With DFT-r2SCAN, we obtain for iridium on the selenium site (site 2 of 2) in gallium monoselenide in P-6m2 (x_Ir = 25%) (remark: doubtful: the moment doesn't fit the electron count, so bands are partly filled on this k-mesh) a total spin moment per cell of 0.526 Bohr magnetons and a highest spin moment of any atom of 0.536 Bohr magnetons.
Calculations on the (001) face of RuSeTe in P21/c (12.3 Å thick film) with DFT-PBEsol (remark: doubtful: the gap is so narrow that the bands may be crossed or inverted) yield a calculated direct band gap of 0.156 eV.
Calculations on a neutral lithium-on-iron antisite in elpasolite-type K2LiFeF6 (40-atom supercell) with DFT-r2SCAN yield an average displacement of first-nearest-neighbor atoms away from the defect site of 0.183 Å and a largest displacement magnitude among host-lattice atoms of 0.191 Å.
With rev-vdW-DF2, we obtain for aluminum on the indium site (12-fold site) in calcium indium germanide Ca3In4Ge2 in P31m (substituted fraction x = 1/12) an electronic DOS in a window of about ±0.4 eV centered on the Fermi energy of 0.370 states/eV per atom.
With DFT-r2SCAN, we obtain for Ti3MoSi4 in Pm an electronic DOS in a window of about ±0.4 eV centered on the Fermi energy of 0.546 states/eV per atom.
With MACE-MPA-0 (machine-learned potential), we obtain for Ti3Ir2Zn3 in P-62m a lowest optical phonon frequency at Γ (imaginary shown as negative) of 67.10 cm⁻¹.
With DFT-r2SCAN, we obtain for a neutral vacancy on the aluminum sublattice (9-fold site) in intermetallic Sc3NiAl5 in P31m (27-atom supercell) an average displacement of first-nearest-neighbor atoms away from the defect site of -0.024 Å and a largest displacement magnitude among host-lattice atoms of 0.056 Å.
Calculations on the (11-20) face of beryllium zinc sulfide BeZn4S5 in R3m (7.4 Å thick film) with HISS yield a calculated direct band gap of 4.382 eV.
Calculations on the (101) face of intermetallic Y3AgZn2 in P4/mmm (13.4 Å thick film) with DFT-r2SCAN yield a calculated energy band gap of 0.00 eV.
With DFT-PBEsol, we obtain for FeCo3 in P-3m1 a c13 of 130.7 GPa, a c33 of 479.7 GPa, a c44 of 120.3 GPa, a highest spin moment of any atom of 1.611 Bohr magnetons, a ν_VRH of 0.274 and a polycrystalline longitudinal elastic wave velocity v_l of 6.751 km s⁻¹.
Calculations on the (11-20) face of LaYSeS in R3m (12.1 Å thick film) with r2SCAN+SOC yield a work function of 2.34 eV.
Calculations on the (101) face of intermetallic YNi2Zn4 in I4/mmm (11.7 Å thick film) with HISS yield an electronic DOS in a window of about ±0.2 eV centered on the Fermi energy of 0.426 states/eV per atom.
With N12-SX, we obtain for Nb substituting for Sn (site 1 of 3) in ZrSn3S8 in P3m1 (1 in 9) (remark: doubtful) a calculated widest gap in the density of states around E_F of 0.510 eV, a total spin moment per cell of 0.500 Bohr magnetons and a highest spin moment of any atom of 0.255 Bohr magnetons.
With PET-OMat-S (machine-learned potential), we obtain for Sr6IrRhC6P4N2 in Pm a transverse elastic wave velocity in the polycrystal of 1.988 km s⁻¹ and an elastic Debye temperature θ_D of 235.8 K.
Calculations on lithium on the copper site in intermetallic SrNiCuGa in R3m (substituted fraction x = 1/8) with PET-OMat-S (machine-learned potential) yield an energy of substitution of 0.09 eV.
With DFT-r2SCAN, we obtain for the (110) face of intermetallic Ti2VFe in P4/mmm (4.1 Å thick film) a γ_surf of 2.19 J/m2.